DFT results

formula  symmetry  case  theory  remark  result
LaYAgCu intermetallic  -  thin (110)-oriented layer, ca. 8 Å thick, outermost silver exchanged for zinc  HSE12s  -  density of electronic states g(E) within roughly 0.2 eV on either side of the Fermi level 0.816 states/eV per atom
Nb8Ir  I4/mmm  (100) surface, 19.4 Å film  DFT (r2SCAN)  -  density of electronic states g(E) within roughly 0.2 eV on either side of the Fermi level 0.908 states/eV per atom
Mg4La2IrRh intermetallic  Amm2, No. 38  -  DFT (PBEsol)  -  density of electronic states g(E) within roughly 0.2 eV on either side of the Fermi level 0.667 states/eV per atom; G_H 25.46 GPa; Hill-averaged Young's modulus 67.35 GPa; ν (Hill average) 0.323; speed of sound (longitudinal, polycrystalline) 3.951 km/s; speed of sound (shear waves, polycrystal) 2.022 km/s
zirconium vanadium indium carbide Zr3VIn2C2  P3m1, No. 156  (11-20) slab, 4.9 Å thin film  DFT (LDA)  -  density of electronic states g(E) within roughly 0.2 eV on either side of the Fermi level 0.767 states/eV per atom
Ca3InGa intermetallic  Cmcm, No. 63  (001) slab, 10.5 Å thin film  hybrid DFT (HSE06)  -  density of electronic states g(E) within roughly 0.2 eV on either side of the Fermi level 0.502 states/eV per atom
Co5Si  P4/mmm  (101) surface, 9.9 Å film  mBEEF  -  density of electronic states g(E) within roughly 0.2 eV on either side of the Fermi level 0.723 states/eV per atom; spin polarisation of the electronic states near the Fermi level -49.02 %; maximum site-projected spin moment 2.018 μB
barium yttrium sulfide Ba2YS3  -  thin (10-10)-oriented layer, ~14 Å thick, indexed on the ordered crystal's axes, outermost Ba replaced by Ca  DFT (r2SCAN)  -  density of electronic states g(E) within roughly 0.2 eV on either side of the Fermi level 0.353 states/eV per atom
platinum palladium telluride Pt2PdTe6  -  thin (11-20)-oriented layer, ~10 Å thick ({10-10} of the parent hexagonal lattice)  hybrid DFT (HSE06)  doubtful  density of electronic states g(E) within roughly 0.2 eV on either side of the Fermi level 0.201 states/eV per atom
ZrTiCu intermetallic  P4/nmm, No. 129  -  HISS  -  density of electronic states g(E) within roughly 0.2 eV on either side of the Fermi level 0.384 states/eV per atom
zirconium nickel silicide Zr3Ni4Si2  P-62m, No. 189  (10-10) slab, 16.3 Å thin film  r2SCAN+rVV10  -  density of electronic states g(E) within roughly 0.2 eV on either side of the Fermi level 0.900 states/eV per atom
TiNiZnIn  F-43m  -  DFT (r2SCAN)  -  density of electronic states g(E) within roughly 0.2 eV on either side of the Fermi level 0.497 states/eV per atom; mean magnitude of the group velocity on the Fermi surface 4.110 10⁵ m/s
RuCoAl intermetallic  Cmcm, No. 63  (001) slab, 4.2 Å thin film  DFT (PBEsol)  -  density of electronic states g(E) within roughly 0.2 eV on either side of the Fermi level 1.347 states/eV per atom; spin polarisation of the electronic states near the Fermi level -24.75 %; maximum site-projected spin moment 1.592 μB
MnFe2Co2 intermetallic  Fmmm, No. 69  (010) slab, 7.9 Å thin film  DFT (PBEsol)  doubtful  density of electronic states g(E) within roughly 0.2 eV on either side of the Fermi level 1.332 states/eV per atom; spin polarisation of the electronic states near the Fermi level -38.06 %; maximum site-projected spin moment 2.684 μB
MgNi3 intermetallic  P6_3/mmc, No. 194  (0001) slab, 6.2 Å thin film  DFT (LDA)  -  density of electronic states g(E) within roughly 0.2 eV on either side of the Fermi level 1.381 states/eV per atom; spin polarisation of the electronic states near the Fermi level -62.59 %; maximum site-projected spin moment 0.548 μB; MAE per atom (> 0 for easy axis) -0.070 meV/atom; MCA energy per film area (positive: easy axis, negative: easy plane) -0.606 mJ/m²; orbital moment of the most magnetic element 0.036 μB
W6Ag intermetallic  C2/m, No. 12  (001) slab, 10.5 Å thin film  optB88-vdW  -  density of electronic states g(E) within roughly 0.2 eV on either side of the Fermi level 0.949 states/eV per atom
Zr2Ni4GaSb  P-3m1  (10-10) surface, 7.1 Å film  hybrid DFT (HSE06)  -  density of electronic states g(E) within roughly 0.2 eV on either side of the Fermi level 0.441 states/eV per atom
yttrium bismuth selenide Y5Bi4Se  I4/m, No. 87  -  HISS  -  density of electronic states g(E) within roughly 0.2 eV on either side of the Fermi level 0.198 states/eV per atom
MoPt5 intermetallic  P-62m, No. 189  (10-10) slab, 12.4 Å thin film  r2SCAN+SOC  -  density of electronic states g(E) within roughly 0.2 eV on either side of the Fermi level 1.022 states/eV per atom
ordered Sr0.5Ca0.5Ag  P4/mmm, No. 123  -  r2SCAN+D3(BJ)-ATM  -  density of electronic states g(E) within roughly 0.2 eV on either side of the Fermi level 0.733 states/eV per atom; mean magnitude of the group velocity on the Fermi surface 5.163 10⁵ m/s
Sc4RhInGa2 intermetallic  R-3m, No. 166  -  HSE12s  -  density of electronic states g(E) within roughly 0.2 eV on either side of the Fermi level 0.361 states/eV per atom
Cu3Zn  P63/mmc  (10-10) surface, 8.8 Å film  AM05  -  density of electronic states g(E) within roughly 0.2 eV on either side of the Fermi level 0.338 states/eV per atom
MgGa intermetallic  P-6m2, No. 187  (11-20) slab, 6.3 Å thin film  DFT (r2SCAN)  doubtful  density of electronic states g(E) within roughly 0.2 eV on either side of the Fermi level 0.407 states/eV per atom
tantalum tungsten germanide TaWGe  P-62m, No. 189  (10-10) slab, 6.1 Å thin film  DFT (PBEsol)  -  density of electronic states g(E) within roughly 0.2 eV on either side of the Fermi level 0.661 states/eV per atom
HfTi4C2N3(110) slab  I4mm, No. 107  8.6 Å thin film  DFT (r2SCAN)  -  density of electronic states g(E) within roughly 0.2 eV on either side of the Fermi level 0.310 states/eV per atom
yttrium scandium sulfide YSc2S3  P-3m1, No. 164  -  r2SCAN+SOC  -  density of electronic states g(E) within roughly 0.2 eV on either side of the Fermi level 0.473 states/eV per atom
Au7Ag2 intermetallic  P-31m, No. 162  -  DFT (LDA)  -  density of electronic states g(E) within roughly 0.2 eV on either side of the Fermi level 0.259 states/eV per atom
C14 TiCr2  P63/mmc  (10-10) surface, 4.2 Å film  DFT (LDA)  -  density of electronic states g(E) within roughly 0.2 eV on either side of the Fermi level 1.545 states/eV per atom
vanadium molybdenum silicide V2MoSi  Ama2, No. 40  (110) slab, 3.8 Å thin film  hybrid DFT (HSE06)  -  density of electronic states g(E) within roughly 0.2 eV on either side of the Fermi level 0.670 states/eV per atom
calcium gallium silicide Ca2GaSi  Amm2, No. 38  (010) slab, 13.2 Å thin film  WC  -  density of electronic states g(E) within roughly 0.2 eV on either side of the Fermi level 0.452 states/eV per atom
Au5CuBi4 intermetallic  I4, No. 79  (110) slab, 18.2 Å thin film  HISS  -  density of electronic states g(E) within roughly 0.2 eV on either side of the Fermi level 0.375 states/eV per atom
Pd5SnSe2  I4/mmm  sheet, 2 layers  rVV10  -  density of electronic states g(E) within roughly 0.2 eV on either side of the Fermi level 0.504 states/eV per atom
barium indium phosphide BaInP  Pnma, No. 62  (100) slab, 15.2 Å thin film  optB88-vdW  -  density of electronic states g(E) within roughly 0.2 eV on either side of the Fermi level 0.418 states/eV per atom